With DD-RSH-CAM, we obtain for an As_i center in t-ZrO2 (remark: this charge state isn't settled) an As–O nearest-neighbour bond length for charge +5 of 1.77 Å, an As–O nearest-neighbour bond length for charge +3 of 1.74 Å, an As–O nearest-neighbour bond length for charge -1 of 1.85 Å, an As–O nearest-neighbour bond length for charge -2 of 2.38 Å and an As–Zr nearest-neighbour bond length for charge -3 of 2.59 Å.